DFT results

## amorphous In-Zn oxide (In:Zn = 5:1), O atom (bonded to 4 In; 3.62 Å from the defect) at interstitial H (charge -1; as a hydroxyl; nearest metals In at 2.6 Å, In at 2.8 Å, In at 2.8 Å, In at 2.8 Å and In at 2.8 Å)
r²SCAN results
remark: such values missed their lab check; a learned potential made the glass; it may ionize in a larger cell; metals trap two of the electrons, and in HSE06 such forms are almost never as stable as charge +1; includes a lasting rearrangement of the glass
quadrupole coupling C_Q of ¹⁷O: 2.50 MHz
field-gradient asymmetry η: 0.49